Computed values

transition-state theory on optB88-vdW//r2SCAN+rVV10 run on clean TiN(100), MoOCl4 adsorbed on a full inhibitor layer of ethanol (bound by EtOH → C2H5O* + ½ H2; 6.7 per nm²), less one molecule per cell,, A = 1.78 nm², P = 10 Pa (remark: not checked against measurements; with estimated vibrations) finished: log10 of the equilibrium fractional coverage by the intact molecule, ignoring reactions (400 °C) = 0.0
transition-state theory on optB88-vdW//r2SCAN+rVV10 run on clean W(110), bis(cyclopentadienyl)dimethylhafnium adsorbed on a full inhibitor layer of butanethiol (bound by BuSH → C4H9* + S* + ½ H2; 2.7 per nm²), A = 1.48 nm², P = 10 Pa (remark: not checked against measurements; with estimated vibrations) finished: log10 of the equilibrium fractional coverage by the intact molecule, ignoring reactions (250 °C) = -5.5
transition-state theory on optB88-vdW//r2SCAN+rVV10 run on methylated amorphous SiO₂ with 2.8 × 10¹⁴ Si-CH₃/cm² and 1.4 × 10¹⁴ OH/cm² (SiOCH model), MoO2Cl2 adsorbed on a full inhibitor layer of (dimethylamino)trimethylsilane (bound by SiMe3(NMe2) + H* → SiC3H9* + C2H7N; 0.7 per nm²), A = 1.45 nm², P = 10 Pa (remark: not checked against measurements; one patch of a glass that a learned potential made; the slab may have a lower form; with estimated vibrations) finished: log10 of the equilibrium fractional coverage by the intact molecule, ignoring reactions (400 °C) = -8.7
transition-state theory on ωB97M-V//r2SCAN+rVV10 run on amorphous Si3N4 with 4.3 NH2 and 4.3 NH per nm², Mo(CO)6 adsorbed on a full inhibitor layer of pivalic acid (bound by tBuCOOH + NH2* → C5H9O2* + NH3; 3.4 per nm²), 1.16 nm² cell, gas at 10 Pa (remark: not checked against measurements; one patch of a glass that a learned potential made; the slab has a lower form; with estimated vibrations) finished: log10 of the equilibrium fractional coverage by the intact molecule, ignoring reactions (250 °C) = -9.4
transition-state theory on optB88-vdW//r2SCAN+rVV10 run on bare Cu(111), C6H6 adsorbed, 0.88 nm² cell, gas at 10 Pa (remark: not checked against measurements) finished: log10 of the equilibrium fractional coverage by the intact molecule, ignoring reactions (250 °C) = -5.3
transition-state theory on r2SCAN+rVV10 run on a-HfO₂ slab with 6.7 surface OH per nm², H2O adsorbed on a full inhibitor layer of 3-hexyne (bound by hexyne + H* → C6H11*; 2.5 per nm²), A = 1.19 nm², P = 10 Pa (remark: this method missed its lab check on layers' densities and losses; one patch of a glass that a learned potential made) finished: log10 of the equilibrium fractional coverage by the intact molecule, ignoring reactions (250 °C) = -2.9
transition-state theory on rev-vdW-DF2//r2SCAN+rVV10 run on clean Ru(0001), HfCl4 adsorbed on a full inhibitor layer of iodoethane (bound by EtI → C2H4* + I* + ½ H2; 2.5 per nm²), A = 1.57 nm², P = 10 Pa (remark: not checked against measurements; the inhibitors move aside, over an unknown barrier; with estimated vibrations) finished: log10 of the equilibrium fractional coverage by the intact molecule, ignoring reactions (250 °C) = -10.9
transition-state theory on r2SCAN+rVV10 run on clean Pt(111), RuO4 adsorbed, A = 1.07 nm², P = 10 Pa (remark: a structure isn't fully relaxed; its electronic state is in doubt) finished: log10 of the equilibrium fractional coverage by the intact molecule, ignoring reactions (250 °C) = 0.0